DFT results

Crystal  Symmetry  Method  Result
AsCaO5V  P2_1, no. 4  DFT (r2SCAN)  V/N 12.3 A^3/atom
IrPRu  F-43m, no. 216  DFT (r2SCAN)  lightness in the CIE L*a*b* color space 74; CIELAB a* (+ red, − green) 15; yellowness (b*) 5; CIELAB chroma 15
Cs2RbCo2F7  Imm2  r2SCAN+U  calculated E_gap 3.93 eV
LaRhGa3  Cmcm  DFT (r2SCAN)  principal component of the electric field gradient at the lanthanum site -4.72 ×10²¹ V/m²; asymmetry parameter of the electric field gradient at La 0.04; magnitude of CQ(La) 23.5 MHz; max. NQR freq. (La) 5.04 MHz; principal component of the electric field gradient at the rhodium site -3.92 ×10²¹ V/m²; asymmetry parameter of the electric field gradient at Rh 0.69